First-principles data

GFN1-xTB (tight binding) predicts that GaIn₄P₅ (space group R3m, rhombohedral) has a G_Hill of 27.67 GPa, an E_VRH of 73.25 GPa, a c11 of 108.3 GPa, a c12 of 49.62 GPa, a c13 of 45.96 GPa and a c33 of 123.3 GPa. PBEsol gives InAgC₄N₄ (space group P4̄3m, cubic) (under 1.5 GPa pressure) (remark: without LO-TO splitting) a highest Γ-point phonon frequency of 2277 1/cm.